Calculated properties

formula & space group & case & method & result & observed \\
\hline
NaGeBO$_4$ & I$\bar{4}$, no. 82 & - & a fit to the RPA's screening (on r2SCAN's bands) & screening parameter 1.40 Å⁻¹ & - \\
Y$_4$SiS$_3$ & I4/mmm, no. 139 & (001) face & r2SCAN & surface energy γ 0.78 J/m² & - \\
Ti$_4$SiC$_2$ & Cmcm, no. 63 & - & isotropic Eliashberg theory in r2SCAN & r2SCAN-based critical temperature within the isotropic Migdal–Eliashberg formalism 0.0 K & - \\
LiAsTeO$_6$ & P$\bar{3}$1c, no. 163 & - & AFQMC on cohesion (against r2SCAN) & AFQMC correction to the cohesive energy 0.01 eV per atom & - \\
Ba2CuO2Se & P4/mmm & - & r2SCAN & largest local moment 0.47 μB; magnetic polarization J 0.00 T; magnitude of the spin polarisation P at the Fermi energy 0.00 %; ferromagnetic stabilization energy relative to the lowest competing magnetic order -47 meV per magnetic atom & - \\
TaNb$_5$ & Cmmm, no. 65 & - & r2SCAN & density 9.91 g/cm³; decomposition energy (negative if stable) 2 meV atom⁻¹; cohesive energy 6.69 eV per atom; DOS at the Fermi level 1.39 per eV per atom & - \\
Co & Fm-3m & - & r2SCAN+rVV10 & density 9.12 g/cm³; decomposition energy (negative if stable) 5 meV atom⁻¹; cohesive energy 4.99 eV per atom; DOS at the Fermi level 0.62 per eV per atom & density = 8.8 g/cm³ (fcc, 298 K), cohesive energy = 440 kJ/mol, or 4.56 eV per atom (fcc, heat of atomization at 298 K) \\
Ca$_2$BeN$_2$ & C2/m, no. 12 & - & HSE06 & theoretical band gap E$_g$ 2.27 eV & - \\
TiTa$_2$B$_2$ & P4/mbm, no. 127 & - & r2SCAN & total magnetic moment per atom 0.00 Bohr magnetons per atom & - \\
VCrC & P2$_1$2$_1$2, no. 18 & - & r2SCAN & density 6.21 g/cm³; decomposition energy (negative if stable) 128 meV atom⁻¹; cohesive energy 5.53 eV per atom; DOS at the Fermi level 0.59 per eV per atom & - \\
HfZr2Rh3 & P-3m1 & (10-10) surface & PBEsol & surface energy γ 1.84 J/m² & - \\
Y$_4$Zr$_3$O$_{12}$ & P$\bar{1}$, no. 2 & (1$\bar{2}$0) face & r2SCAN & surface energy γ 1.10 J/m² & - \\